Calculated properties

GGA-PBE run on PbMgSSe (Pmm2) finished: atomic volume = 26.5 Å3/atom
GGA-PBE run on MnAlO3 (P-1), -2.4% biaxial strain in the (001) plane finished: lattice constant a = 4.697 Å, b-axis lattice constant = 4.828 Å, unit cell dimension c = 5.229 Å, ρ_calc = 4.615 g/cm³, nearest-neighbor distance averaged over all atoms = 1.854 Å, minimum distance from Mn to its nearest neighbors = 1.856 Å
PW91 run on LiInTe2 (P3m1) (remark: without LO-TO splitting) finished: top zone-centre optical mode = 335 cm-1
GGA-PBE run on Hf3TiSe8, sheet, +1% uniaxial strain in its plane, at right angles to a shortest lattice vector, other dimensions held finished: conduction band minimum below the vacuum level = 5.23 eV